Simulation summary

Formula  Symmetry  System  Method  Remark  Result
Ti2Ni  I4/mcm  neutral interstitial N, simulation box of 24 atoms  HSE  -  density of states within about 0.4 eV of the Fermi level 0.840 states/eV per atom
ZrIr5P  P4/mmm  neutral P vacancy, simulation box of 28 atoms  GGA-PBEsol  -  density of states within about 0.4 eV of the Fermi level 0.815 states/eV per atom
Pt5Ni  Pm  -  r²SCAN  doubtful  density of states within about 0.4 eV of the Fermi level 0.882 states/eV per atom; spin polarisation near the Fermi level -12.65 %; largest spin moment on one atom 1.238 μB
NbPd2Al  P4/mmm  neutral Nb-on-Pd antisite defect, simulation box of 32 atoms  r²SCAN  -  density of states within about 0.4 eV of the Fermi level 0.588 states/eV per atom
PdZn3  C2/m  neutral interstitial N, simulation box of 32 atoms  HISS  -  density of states within about 0.4 eV of the Fermi level 0.212 states/eV per atom
Ba4Ir2AlGa  Pm  -  BLYP  -  density of states within about 0.4 eV of the Fermi level 0.841 states/eV per atom
Sr2Mg4SnGe3  P-4m2  neutral Ge vacancy (5-fold site), simulation box of 30 atoms  r²SCAN+SOC  -  density of states within about 0.4 eV of the Fermi level 0.208 states/eV per atom
Sr2TiPd3As4  P-4m2  neutral Pd-on-Ti antisite defect, simulation box of 40 atoms  DFT-LDA  -  density of states within about 0.4 eV of the Fermi level 0.426 states/eV per atom
ordered Zr0.5Ti1.5Mn  P4/mmm  -  r²SCAN  -  density of states within about 0.4 eV of the Fermi level 1.052 states/eV per atom
Co8Ga7Ni  Fd-3m  far pair  rev-vdW-DF2  -  density of states within about 0.4 eV of the Fermi level 0.695 states/eV per atom; spin polarisation near the Fermi level -1.31 %; net spin moment of the cell 1.202 μB; largest spin moment on one atom 0.190 μB
Cu2Ag2Al3  P1  -  HSE  -  density of states within about 0.4 eV of the Fermi level 0.239 states/eV per atom; highest zone-centre vibration of the computed cell 304.0 cm⁻¹; energy of mixing from Ag4Al3 and Cu4Al3 in the R3 structure 20.83 meV/atom
BaMg2InGa  I4mm  neutral Mg vacancy, 25-atom cell  MS-PBEl  -  density of states within about 0.4 eV of the Fermi level 0.581 states/eV per atom
TaRu3B  Pm-3m  -  SCAN+rVV10  -  density of states within about 0.4 eV of the Fermi level 0.275 states/eV per atom
U2PN2  P-3m1  Sb incorporated on the P sublattice, 1 out of 6  HSE  doubtful: the cells may be in different spin or electronic states, so their differences needn't come from the stated change  density of states within about 0.4 eV of the Fermi level 0.177 states/eV per atom
anti-CdI2-type tantalum hemicarbide  -  Cl incorporated on the C sublattice, with 16.7% chlorine  r²SCAN+D3(BJ)-ATM  -  density of states within about 0.4 eV of the Fermi level 0.384 states/eV per atom
Mg3Pd12Ag  P4/mmm  -  GGA-PBEsol  -  density of states within about 0.4 eV of the Fermi level 0.868 states/eV per atom